Computed values

We ran PET-OMat-S (machine-learned potential) on In2Au (I4/mcm) (remark: doubtful: it relaxed to a cell whose proportions differ from the given one's by over 8%) and found that its ΔHf is -0.2 eV per atom. Experiment gives In2Au (Fm-3m) a formation enthalpy of -18 kcal/mol, or -0.26 eV/atom (298.15 K).
When Al5N2P2As (R3m) is calculated with r²SCAN, the average volume per atom is 17 A^3/atom.
We ran rev-vdW-DF2 on Nb3ZrC2N2 (P4/mmm) (with the lattice vectors of TiNb3C2N2) and found that its electronic DOS in a window of about ±0.2 eV centered on the Fermi energy is 0.362 states/eV per atom.
When CdAl2S4 (P-42m) (on the lattice of MgAl2S4) is calculated with HSE, the average nearest-neighbor distance is 2.296 Å and the avg. NN distance at the Cd site (4 neighbors) is 2.502 Å.
When B2AsBi (P-4m2) is calculated with HSE, the calculated minimum direct band gap is 1.327 eV.
When Zr2O (P-3m1) is calculated with HSE, the electronic DOS in a window of about ±0.2 eV centered on the Fermi energy is 0.231 states/eV per atom and the ⟨vF⟩ is 7.057 10⁵ m/s.
We ran GGA-PBEsol on Au4Se4IBr3 (P1) (remark: doubtful) and found that its reciprocal of the direction-averaged inverse hole effective mass is 1.254 m_0.
We ran LAK on Cs4BeAs2 (R-3m) and found that its reciprocal of the direction-averaged inverse hole effective mass is 1.279 m_0.
We ran r²SCAN+rVV10 on MnTiTe4 (P-3m1) (shear strain of +2.25% between the [11-20] and [0001] directions) (remark: without LO-TO splitting) and found that its top zone-centre optical mode is 271 1/cm.
When NaK3N4F2 (Cm) is calculated with BEEF-vdW, the electronic DOS in a window of about ±0.2 eV centered on the Fermi energy is 0.469 states/eV per atom.
When PbCa3F8 (Pm-3m) is calculated with GGA-PBEsol, the K0 is 83 GPa.
When GaCu5 (Cmmm) is calculated with GGA-PBEsol (remark: without LO-TO splitting), the top zone-centre optical mode is 241 1/cm.
When RhRu5MoW (Amm2) is calculated with r²SCAN, the mass per unit volume is 13.16 g/cm^3, the average nearest-neighbor distance is 2.671 Å, the a is 4.333 Å, the length of lattice vector b is 5.466 Å, the unit cell dimension c is 9.460 Å and the avg. NN distance at the Rh site (12 neighbors) is 2.709 Å.
When RuLaBa2O6 (P-1) ((100)-plane biaxial strain: +1%) is calculated with r²SCAN (remark: not the ground state; without LO-TO splitting), the top zone-centre optical mode is 731 1/cm.
When W2Si3C5 (P3m1) is calculated with r²SCAN, the frequency of the lowest Γ-point optical mode (negative values denote imaginary frequencies) is 56.63 1/cm.
We ran rev-vdW-DF2 on PtSe2I6 (P-1) and found that its ΔHf is -0.3 eV per atom.